According to LAK on r2SCAN geometries, an O atom (bonded to 4 Zn at 1.99 to 2.17 Å) in amorphous In-Zn mixed oxide with a molar In-to-Zn ratio of 1:3 (defect-free, quenched sample 5) (remark: such values missed their lab check; a learned potential made the glass) has a quadrupole coupling C_Q of ¹⁷O of -2.67 MHz.
According to HSE06 on r2SCAN geometries, an O atom (bonded to 4 Zn; 2.88 Å from the defect) at interstitial H (charge -1; as H on metal; nearest metals Zn at 1.7 Å, Zn at 1.7 Å, Ga at 2.9 Å, Zn at 3.2 Å and Zn at 3.2 Å) in amorphous Ga-Zn mixed oxide with a molar Ga-to-Zn ratio of 1:5 (remark: such values missed their lab check; a learned potential made the glass; usually not the lowest form at this charge) has a quadrupole coupling C_Q of ¹⁷O of -2.45 MHz.
According to LAK on r2SCAN geometries, an O atom (neighbours Ga at 1.81 Å (which has 5 O), Ga at 1.83 Å (3 O), In at 2.17 Å (5 O); 3.46 Å from the defect) at an O vacancy holding one H (charge -1; as H on metal; the missing O was bonded to 3 Ga; nearest metals Ga at 1.7 Å, Ga at 2.0 Å, Ga at 2.2 Å, Ga at 3.0 Å and Zn at 3.3 Å) in a-InGaZnO4 model prepared by cooling at 3 K/ps (remark: such values missed their lab check; a learned potential made the glass; metals trap two of the electrons, and in HSE06 such forms are almost never as stable as charge +1) has a quadrupole coupling C_Q of ¹⁷O of 3.69 MHz and a field-gradient asymmetry η of 0.60.
According to LAK on r2SCAN geometries, an O atom (bonded to 3 In and 1 Zn; to 2 In and 1 Zn without the defect; 3.00 Å from the defect) at an O vacancy holding one H (charge -1; as H on metal; the missing O was bonded to 3 In; nearest metals In at 1.9 Å, In at 2.0 Å, In at 2.7 Å, Zn at 3.0 Å and Zn at 3.1 Å) in amorphous In-Zn mixed oxide with a molar In-to-Zn ratio of 2:1 (remark: such values missed their lab check; a learned potential made the glass; it may ionize in a larger cell; metals trap two of the electrons, and in HSE06 such forms are almost never as stable as charge +1) has a quadrupole coupling C_Q of ¹⁷O of 3.03 MHz.
According to r2SCAN, an O atom (bonded to 1 In and 2 Ga; 3.49 Å from the defect) at an O vacancy holding one H (charge -1; as H on metal; the missing O was bonded to 2 Ga and 1 Zn; nearest metals Zn at 1.6 Å, Ga at 1.7 Å, Ga at 1.9 Å, Ga at 3.2 Å and Ga at 3.2 Å) in amorphous In-Ga-Zn oxide (In:Ga:Zn = 1:4:1) (remark: such values missed their lab check; a learned potential made the glass; metals trap two of the electrons, and in HSE06 such forms are almost never as stable as charge +1) has a quadrupole coupling C_Q of ¹⁷O of 4.26 MHz and a field-gradient asymmetry η of 0.43.
According to LAK on r2SCAN geometries, an O atom (bonded to 2 In and 2 Zn; 2.83 Å from the defect) at an O vacancy holding one H (charge +1; as H on metal; the missing O was bonded to 1 In and 2 Zn; nearest metals Zn at 1.8 Å, Zn at 1.9 Å, In at 2.4 Å, In at 3.4 Å and Zn at 3.5 Å) in amorphous In-Zn mixed oxide with a molar In-to-Zn ratio of 1:1 (remark: such values missed their lab check; a learned potential made the glass) has a quadrupole coupling C_Q of ¹⁷O of -2.13 MHz.
At the r2SCAN level, an O atom (bonded to 2 In and 1 Ga; 3.33 Å from the defect) at an O vacancy (charge +2; the missing O was bonded to 3 In and 1 Ga; nearest metals Ga at 2.3 Å, In at 2.6 Å, In at 2.6 Å, In at 2.6 Å and Zn at 2.7 Å) in In-Ga-Zn oxide (amorphous, 4:1:1 metal atomic ratio) (remark: such values missed their lab check; a learned potential made the glass) shows a quadrupole coupling C_Q of ¹⁷O of 4.47 MHz and a field-gradient asymmetry η of 0.34.
At the r2SCAN level, an O atom (bonded to 1 In and 2 Ga; to 1 In, 2 Ga and 1 Zn without the defect; 2.62 Å from the defect) at an O vacancy with one H 6.0 Å away (charge -1; as H on metal; the missing O was bonded to 1 In and 2 Ga; the metals nearest to the vacant site are In at 2.0 Å, Zn at 2.3 Å, Ga at 2.5 Å, Ga at 3.0 Å and In at 3.1 Å) in In-Ga-Zn oxide (amorphous, 2:3:1 metal atomic ratio) (remark: such values missed their lab check; a learned potential made the glass; it may ionize in a larger cell; metals trap two of the electrons, and in HSE06 such forms are almost never as stable as charge +1) shows a quadrupole coupling C_Q of ¹⁷O of 4.04 MHz and a field-gradient asymmetry η of 0.17.
At the HSE06 on r2SCAN geometries level, an O atom (bonded to 1 Ga and 3 Zn; 3.98 Å from the defect) at an O vacancy (charge +2; the missing O was bonded to 4 Zn; nearest metals Zn at 2.2 Å, Zn at 2.6 Å, Zn at 2.8 Å, Ga at 3.1 Å and Zn at 3.3 Å) in amorphous Ga-Zn mixed oxide with a molar Ga-to-Zn ratio of 1:2 (remark: such values missed their lab check; a learned potential made the glass; includes a lasting rearrangement of the glass) shows a quadrupole coupling C_Q of ¹⁷O of -2.34 MHz.
According to LAK on r2SCAN geometries, an O atom (bonded to 1 In and 3 Ga; 2.49 Å from the defect) at an O vacancy holding two H (charge 0; as two H on metals; the missing O was bonded to 1 In and 2 Ga; nearest metals Ga at 2.0 Å, Ga at 2.2 Å, In at 2.3 Å, Ga at 2.8 Å and Ga at 3.5 Å) in amorphous In-Ga mixed oxide with a molar In-to-Ga ratio of 1:2 (remark: such values missed their lab check; a learned potential made the glass) has a quadrupole coupling C_Q of ¹⁷O of 1.36 MHz.
At the LAK on r2SCAN geometries level, an O atom (bonded to 3 Ga; 2.46 Å from the defect) at interstitial H (charge -1; as H on metal; nearest metals Ga at 1.6 Å, Ga at 1.9 Å, Ga at 2.9 Å, Ga at 3.0 Å and Ga at 3.4 Å) in Ga2O3 in the amorphous phase (remark: such values missed their lab check; a learned potential made the glass; usually not the lowest form at this charge; includes a lasting rearrangement of the glass) shows a quadrupole coupling C_Q of ¹⁷O of 5.21 MHz.
At the r2SCAN level, an O atom (bonded to 2 Ga and 2 Zn; to 2 Ga and 1 Zn without the defect; 2.91 Å from the defect) at interstitial H (charge -1; as H on metal; nearest metals Ga at 1.7 Å, Zn at 1.7 Å, Ga at 3.0 Å, Ga at 3.1 Å and Ga at 3.2 Å) in amorphous Ga-Zn mixed oxide with a molar Ga-to-Zn ratio of 5:1 (remark: such values missed their lab check; a learned potential made the glass; usually not the lowest form at this charge; includes a lasting rearrangement of the glass) shows a quadrupole coupling C_Q of ¹⁷O of -3.73 MHz and a field-gradient asymmetry η of 0.67.
At the HSE06 on r2SCAN geometries level, an O atom (of a hydroxyl; neighbours Ga at 1.89 Å (which has 4 O), Zn at 2.09 Å (4 O), Zn at 2.45 Å (5 O); H at 0.990 Å; 0.99 Å from the defect) at interstitial H (charge -1; as a hydroxyl; nearest metals Ga at 2.2 Å, Ga at 2.2 Å, Zn at 2.4 Å, Ga at 2.9 Å and Ga at 3.1 Å) in amorphous Ga-Zn oxide (Ga:Zn = 2:1) (remark: such values missed their lab check; a learned potential made the glass; metals trap two of the electrons; the sign means little, as η is near 1) shows a quadrupole coupling C_Q of ¹⁷O of 4.16 MHz and a field-gradient asymmetry η of 0.94.
At the HSE06 on r2SCAN geometries level, an O atom (bonded to 2 In and 2 Ga; 3.79 Å from the defect) at an O vacancy with one H 3.0 Å away (charge -1; as H on metal; the missing O was bonded to 3 Ga; the metals nearest to the vacant site are Ga at 1.4 Å, Ga at 1.7 Å, Ga at 2.2 Å, Ga at 3.5 Å and Ga at 3.5 Å) in amorphous In-Ga mixed oxide with a molar In-to-Ga ratio of 1:5 (remark: such values missed their lab check; a learned potential made the glass; metals trap two of the electrons, and in HSE06 such forms are almost never as stable as charge +1; includes a lasting rearrangement of the glass) shows a quadrupole coupling C_Q of ¹⁷O of 3.08 MHz.
According to r2SCAN, an O atom (bonded to 2 In and 1 Zn; to 2 In and 2 Zn without the defect; 3.76 Å from the defect) at interstitial H (charge +1; as a hydroxyl; nearest metals Zn at 2.3 Å, Zn at 2.4 Å, Ga at 2.8 Å, Zn at 3.1 Å and Ga at 3.2 Å) in In-Ga-Zn oxide (amorphous, 1:1:2 metal atomic ratio) (remark: such values missed their lab check; a learned potential made the glass) has a quadrupole coupling C_Q of ¹⁷O of -2.50 MHz and a field-gradient asymmetry η of 0.78.
At the HSE06 on r2SCAN geometries level, an O atom (bonded to 2 In and 1 Ga; 3.89 Å from the defect) at interstitial H (charge -1; as a hydroxyl; nearest metals In at 2.4 Å, Ga at 2.6 Å, In at 2.6 Å, In at 2.7 Å and In at 2.8 Å) in amorphous In-Ga mixed oxide with a molar In-to-Ga ratio of 3:1 (remark: such values missed their lab check; a learned potential made the glass; it may ionize in a larger cell; metals trap two of the electrons, and in HSE06 such forms are almost never as stable as charge +1) shows a quadrupole coupling C_Q of ¹⁷O of 3.91 MHz.